First-principles data

At the PBEsol level, a neutral zinc vacancy defect (site 2 of 2) in Cd2ZnS3 (space group #8) (supercell of 36 atoms) (remark: doubtful: the moment doesn't fit the electron count, so bands are partly filled on this k-mesh) shows a total spin moment ms of the cell of 0.501 μ_B and a largest on-site spin moment of 0.100 μ_B.
At the r²SCAN+rVV10 level, substitutional manganese on the chromium site in Sc2CrH6 (space group #225) (1/4 substitution) (remark: doubtful: the moment doesn't fit the electron count, so bands are partly filled on this k-mesh) shows a total spin moment ms of the cell of 0.556 μ_B and a largest on-site spin moment of 0.055 μ_B.